Simulation summary

Within PBEsol, ordered HgS0.25Te0.75 (P3m1, No. 156) is found to have an enthalpy of formation of -0.12 eV/atom. Within PBEsol, ordered In0.75Ga0.25As0.75Sb0.25 (Pmm2, No. 25) is found to have an enthalpy of formation of -0.16 eV/atom.